## YAG (yttrium aluminum garnet), niobium substitutional on yttrium (NbY)
HSE results
zero-phonon line for electron capture in charge state +2: 3.62 eV
relaxation energy for electron capture in charge state +2: 1.05 eV
average phonon energy ⟨ħω⟩ for electron trapping at a defect of charge +2: 82 meV
lower-bound Huang-Rhys factor for capture of an electron by the defect with charge +2: 12.8
configuration-coordinate crossing-point barrier for electron capture by the +2 charge state: 1.58 eV
vertical emission energy for radiative electron capture by the +2 state: 2.57 eV